We ran PBEsol on HSE06 geometries on a Zn_Si-Te_Si pair in c-Si (charge +1, spin 1/2, about Cs symmetry, nucleus: Si with 4 Si at 2.35 to 2.36 Å, 3.79 Å from the atom with the most spin, mean of 2 alike) (remark: probably depends on the cell's size) and found that its spin density integrated over the atom's Voronoi cell is 0.016 electrons.
When an O atom (bonded to 1 In and 1 Ga; 2.70 Å from the defect) at interstitial H (charge -1; as a hydroxyl; nearest metals Ga at 2.4 Å, Ga at 2.5 Å, Ga at 2.6 Å, Ga at 2.6 Å and In at 2.8 Å) in non-crystalline In-Ga oxide of metal composition In:Ga = 1:2 is calculated with r²SCAN (remark: not checked against measurements; a learned potential made the glass; metals trap two of the electrons, and in HSE06 such forms are almost never as stable as charge +1; includes a lasting rearrangement of the glass; without the cell's charged background, about 0.2 eV higher per unit of positive charge; with the core hole its sign may differ), the O 1s binding energy shift in the initial-state approximation, relative to the O mean in the pristine film is -1.29 eV and the initial-state O 1s core-level shift (CLS) from the same atom's binding energy in the pristine structure is -0.33 eV.
When an O atom (bonded to 4 Ga at 1.93 to 2.17 Å) in non-crystalline In-Ga oxide of metal composition In:Ga = 1:5 (non-defective cell, melt-quench realization 8) is calculated with HSE06 on r2SCAN geometries (remark: such values missed their lab check; a learned potential made the glass), the nuclear quadrupole coupling constant C_Q of ¹⁷O is -2.91 MHz.
When InGaZnO4:H (R3m) at a doping concentration of 4.9×10²⁰ cm⁻³ (1% of O replaced) (Ga and Zn in separate layers, periodic neutral dopants, site beside 1 Ga and 3 Zn, undoped r2SCAN lattice, no SOC) is calculated with TASK on r2SCAN geometries (remark: the same calculation in HSE06 missed its lab check), the Fermi energy referenced to the VBM is 3.384 eV, the energy upshift ΔE of the fundamental absorption edge is 0.721 eV, the electron optical effective mass is 0.395 m0 and the ω_p (unscreened) is 1.31 eV.
We ran r²SCAN on AlAs (space group F-43m, cubic) (shear plane (111), shear direction [11-2], constant isotropic confining pressure 4 GPa, all other stresses relaxed, stress and strain zeroed after pressurization) and found that its relative volume change at 42% shear strain is -6.8 % and its relative volume change at 45.5% shear strain is -8.0 %.
When F lattice diffusion in face-centred cubic Ir is calculated with r²SCAN (remark: this method missed its lab check), the E(substitutional F) − E(most stable F state there) is 0.00 eV, the energy of the F_Ir–V_Ir pair relative to the most stable F state there is 0.30 eV and the relative stability of the F interstitial (energy above the lowest-energy F state there) is 2.28 eV.
When a C atom (bonded to 2 C and F) of intact adsorbed hexafluorobutadiene on clean AlN(10-10) surface (adsorbed at a surface density of 1.08 × 10¹⁴ per cm²) is calculated with r2SCAN ΔSCF on r2SCAN+rVV10 geometries (remark: not checked against measurements; at best metastable, as a reacted form is lower), the initial-state part of the C 1s shift (relative to C bonded to 2 C and F in gaseous C4F6) is -0.34 eV.
When an O atom (bonded to 4 In; 3.93 Å from the defect) at interstitial H (charge +1; as a hydroxyl; nearest metals Zn at 2.2 Å, In at 2.6 Å, In at 2.7 Å, In at 2.7 Å and In at 2.9 Å) in non-crystalline In-Zn oxide of metal composition In:Zn = 1:1 is calculated with r²SCAN (remark: such values missed their lab check; a learned potential made the glass), the nuclear quadrupole coupling constant C_Q of ¹⁷O is -2.35 MHz and the electric field gradient asymmetry parameter is 0.62.
When a ferroelectric o-phase (Pca21) Hf0.5Zr0.5O2 (111) layer between two grounded Ru (0001) contacts (film of 6 cation layers, cation-ordered alloy, lattice-matched hcp Ru, sharp interfaces and one domain, cubic fluorite as the P = 0 reference, first metal plane of the top electrode made of Ta, P down, away from the top interface) is calculated with PBEsol on r2SCAN+rVV10 geometries (remark: not checked against measurements; an electrode reconstructed), the normal component of the electric field within the film (negative if directed against the polarisation) is 4.7 MV/cm.
When Sn interstitial in a-ZrO2 (charge state q = +1, electron chemical potential at midgap, average over the cells' most stable sites) is calculated with PBEsol on r2SCAN geometries (remark: not checked against measurements; a learned potential made the glass; charge or spin leaves the guest in some cells), the E_sol vs. bulk Sn is 1.15 eV and the E_sol vs. isolated Sn atom is -2.41 eV.
When the reaction Si(CH3COO)4* + 4 H* (on O) → Si vacancy holding 4 H + Si(CH3COO)4(g) at a top Si atom (originally bonded to 4 O) on amorphous SiO2 with a free OH coverage of 1.4 per nm² (1.45 nm^2 surface supercell) is calculated with RPBE//r2SCAN+rVV10 (remark: not checked against measurements; a state may be metastable; another Si also takes a fifth neighbour, which the equation doesn't show; one patch of a glass that a learned potential made; the site is in a strained three-membered ring; the surface is metastable, as it has a lower form), the etch product desorption energy is 0.66 eV.
We ran LAK on r2SCAN geometries on an O atom (bonded to 3 Ga; 3.83 Å from the defect) at an O vacancy (charge 0; the missing O was bonded to 3 Ga; nearest metals Ga at 1.4 Å, Ga at 1.7 Å, Ga at 2.5 Å, Ga at 3.3 Å and Ga at 3.4 Å) in a-Ga2O3 (remark: such values missed their lab check; a learned potential made the glass) and found that its nuclear quadrupole coupling constant C_Q of ¹⁷O is 4.26 MHz.
When In2O3 (space group Ia-3, cubic) (bixbyite-type, (011)[11-1] shear, remaining stresses relaxed) is calculated with HSE06 on r2SCAN geometries (remark: the same calculation in r2SCAN missed its lab check; earlier instabilities weren't tested), the theoretical shear strength estimated at the r2SCAN peak-stress strain is 12.5 GPa.
When a Si_Al center in rhombohedral LaAlO3 (charge +1, S6 symmetry, atom: the defect's Si, with 6 O as neighbours) is calculated with r²SCAN, the highest single-atom vibrational wavenumber with all other atoms frozen is 488 cm^-1, the second-highest vibrational wavenumber from the single-atom partial Hessian (all other atoms frozen) is 487 cm^-1 and the Einstein-oscillator wavenumber ν̃_E for one atom vibrating along its axis of smallest force constant in an otherwise rigid lattice is 485 cm^-1.
When a Ca_Ga-As_N pair in wurtzite GaN (charge 0, spin 1/2, about C3v symmetry, nucleus: N with 4 Ga at 1.94 to 1.97 Å, 3.18 Å from the atom with the most spin, mean of 3 alike) is calculated with r2SCAN on HSE06 geometries, the ¹⁴N nuclear quadrupole coupling constant is 0.50 MHz and the spin density integrated over the atom's Voronoi cell is 0.063 electrons.
We ran r²SCAN on an ordered alloy with Sb substituting for 1 of 16 W atoms in W (space group Im-3m, cubic) (neutral W15Sb supercell, space group Pm-3m, uniaxial tension along [100], transverse stresses relaxed) and found that its ΔV/V_0 at 15% tensile strain is 4.3 % and its ΔV/V_0 at 17.5% tensile strain is 4.4 %.
We ran HSE06 on r2SCAN geometries on an In atom (with a share of the trapped electrons; neighbours O at 2.16, 2.18, 2.19 and 2.27 Å; nearest metal In at 2.83 Å; 2.3 Å from the defect) at an O vacancy holding one H (charge -1; as H on metal; the missing O was bonded to 3 In and 1 Zn; nearest metals In at 1.9 Å, Zn at 2.2 Å, In at 2.3 Å, In at 2.5 Å and Ga at 3.2 Å) in amorphous In-Ga-Zn oxide (In:Ga:Zn = 4:1:1) (remark: such values missed their lab check, which had only other elements; a learned potential made the glass; it may ionize in a larger cell; metals trap two of the electrons, and in HSE06 such forms are almost never as stable as charge +1) and found that its ¹¹⁵In NQCC (C_Q) is -274 MHz and its electric field gradient asymmetry parameter is 0.81.
When an I atom (bonded to Hf, and to Si of the surface) of intact adsorbed HfI4 on bare, unpassivated NiSi(010) (space group No. 62, Pnma setting, b shortest) (adsorbed at a surface density of 0.89 × 10¹⁴ per cm²) is calculated with r2SCAN ΔSCF on r2SCAN+rVV10 geometries (remark: its lab check passed, but had no case like this; the thin slab distorts; the surface is metastable, as it has a lower form; partly dissociated, with a bond stretched by over 18%; at best metastable, as a reacted form is lower), the I 3d5/2 binding energy (referenced to the Fermi level, calibrated to one measured line) is 619.46 eV.
We ran HSE06 on r2SCAN geometries on Ru interstitial in a-ZrSiO4 (charge 0 e, most stable site in each amorphous cell, cell-averaged) (remark: not checked against measurements; a learned potential made the glass) and found that its E_sol vs. isolated Ru atom is -2.26 eV.
When Ti-doped ZnO (P63mc, 6.25% of Zn sites substituted, 2.6×10²¹ cm⁻³) (neutral dopant superlattice, lattice fixed at the undoped r2SCAN value, C_s site, without SOC) is calculated with LAK on r2SCAN geometries (remark: the same calculation in HSE06 missed its lab check; another form is close in energy, and other methods may prefer it), the ΔE_BM (pristine host, rigid-band model, equal electron density) is 1.965 eV, the rigid-band electron optical effective mass of the undoped host at equal carrier density is 0.579 m0 and the unscreened free-carrier plasma energy from rigid filling of the undoped host's conduction bands to the same electron concentration is 2.51 eV.
We ran HSE06 (relaxed in HSE06) on Cl on O's site in amorphous InGaZnO4 (at an O site originally bonded to Zn at 1.91 Å, In at 2.16 Å, In at 2.16 Å, In at 2.29 Å) (remark: a learned potential made the glass; not checked against measurements; one site in one model; one of its charges may have a lower form) and found that its E_CBM - E(1-/1+) is -0.97 eV.
We ran r2SCAN+rVV10 on the polar Pca2₁ phase of HfO2 with 12.5 cat.% Sc and compensating vacancies on 3.12% of O sites ((111)-oriented film at -2% biaxial strain, single Hf28Sc4O62 special quasirandom structure, lowest unconstrained polarization-switching path found for 32 formula units) (remark: not checked against measurements) and found that its transition-state energy for polarization switching, relative to the initial polar state is 30.4 meV per formula unit.
When a Zn atom (bonded to 5 O; 3.99 Å from the defect) at an O vacancy (charge 0; the missing O was bonded to 3 In; nearest metals In at 1.6 Å, In at 2.0 Å, In at 2.4 Å, Zn at 3.1 Å and In at 3.5 Å) in non-crystalline In-Zn oxide of metal composition In:Zn = 2:1 is calculated with r²SCAN (remark: such values missed their lab check; a learned potential made the glass), the electric quadrupole interaction constant C_Q(⁶⁷Zn) is -15.5 MHz and the electric field gradient asymmetry parameter is 0.75.
We ran r²SCAN on an O atom (bonded to 1 Ga and 2 Zn; 3.01 Å from the defect) at an O vacancy (charge 0; the missing O was bonded to 1 Ga and 2 Zn; nearest metals Zn at 1.6 Å, Zn at 1.6 Å, Ga at 1.6 Å, Zn at 3.2 Å and Zn at 3.4 Å) in amorphous Ga-Zn oxide (Ga:Zn = 1:5) (remark: not checked against measurements; a learned potential made the glass; with the core hole its sign may differ) and found that its O 1s binding energy shift in the initial-state approximation, relative to the O mean in the pristine film is -0.41 eV and its initial-state O 1s core-level shift (CLS) from the same atom's binding energy in the pristine structure is 0.01 eV.
We ran r2SCAN+rVV10 on (Sr, Ge)-codoped w-AlN with Sr on 25% and Ge on 25% of cation sites (fully relaxed, single Al24Sr12Ge12N48 SQS) and found that its clamped static relative permittivity perpendicular to the c axis is 10.95 and its ε_∥(0) for E ∥ c at fixed strain is 12.87.
We ran GGA-PBEsol on Bi at the Σ7 (321)[-111] symmetric tilt grain boundary in bcc Mo (one solute atom per 0.93 nm²) (remark: only its sign in r2SCAN was checked against measurements) and found that its ΔW_sep per solute atom (Rice-Wang), solute at the most stable site of either fracture surface, negative for embrittlement is -2.84 eV.
We ran DD-PBE0 on HSE06 geometries on Ga on Zr's site next to Hf on Zr's site in monoclinic ZrO2 (space group P21/c) (charge 0, spin 1/2, about C1 symmetry, nucleus: Ga with 6 O at 1.91 to 2.17 Å, part of the defect, 2.17 Å from the atom with the most spin) (remark: a lower, rearranged state exists; the isotropic part lacks core polarization) and found that its Fermi contact term for ⁶⁹Ga is -40.4 MHz and its b(⁶⁹Ga) (axial hf term, A∥ = a + 2b) is -0.70 MHz.
We ran HSE on a Ti_Si-Si_N pair in β-Si3N4 (charge 0, spin 1/2, on the N site with 3 Si at a mean 1.73 Å, about Cs symmetry, nucleus: Si with 3 N at 1.78 to 1.79 Å, 2.5 Å from the atom with the most spin) and found that its spin density integrated over the atom's Voronoi cell is -0.020 electrons, its atomic s spin population ρ_s (PAW sphere) is -0.008 electrons and its integrated p spin density inside the atomic PAW sphere is -0.008 electrons.
When an H atom (neighbours In at 1.77 Å (which has 4 O), In at 1.91 Å (5 O); nearest O at 2.34 and 2.67 Å) at an O vacancy with one H 3.4 Å away (charge 0; as H on metal; the missing O was bonded to 3 In and 1 Ga; the metals nearest to the vacant site are In at 1.6 Å, Ga at 2.2 Å, In at 2.3 Å, In at 3.3 Å and Ga at 3.6 Å) in non-crystalline In-Ga oxide of metal composition In:Ga = 1:1 is calculated with LAK on r2SCAN geometries (remark: a learned potential made the glass; this form is never the stable one in HSE06), the s contribution to the local spin moment in the PAW sphere is 0.003 electrons.
When the gas-phase reaction Sn(CH3)Cl3 + HCl → SnCl4 + CH4 is calculated with transition-state theory with Eckart tunneling on r2SCAN-D4//ωB97X-D3(BJ) (remark: the same calculation in ωB97M-V missed its lab check on rates), the common logarithm of the high-pressure limiting rate coefficient in cm³ molecule⁻¹ s⁻¹ at 100 °C is -30.7, the common logarithm of the high-pressure limiting rate coefficient in cm³ molecule⁻¹ s⁻¹ at 200 °C is -27.1, the common logarithm of the high-pressure limiting rate coefficient in cm³ molecule⁻¹ s⁻¹ at 300 °C is -24.7 and the common logarithm of the high-pressure limiting rate coefficient in cm³ molecule⁻¹ s⁻¹ at 400 °C is -23.0.
We ran PBEsol on r2SCAN geometries on In interstitial in a-HfO2 (charge state q = +2, electron chemical potential at midgap, average over the cells' most stable sites) (remark: not checked against measurements; a learned potential made the glass; charge or spin leaves the guest in some cells; the glass settled further in some cells) and found that its E_sol vs. bulk In is 1.17 eV and its E_sol vs. isolated In atom is -1.56 eV.
When complex of one oxygen vacancy and 2 fluorine atoms near the m-HfO2(001)/a-SiO2 interface (at a depth of 1.5 Å in monoclinic HfO2 from interface 1) is calculated with r²SCAN (remark: one site in one model; a lower state of another sort isn't counted; not checked against measurements), the passivation reaction energy (negative if exothermic) exchanging atoms with F2 molecules (Fermi level at mid-gap of monoclinic HfO2) is -9.87 eV and the passivation reaction energy (negative if exothermic) from 2 HF, releasing H2 (Fermi level at mid-gap of monoclinic HfO2) is -4.24 eV.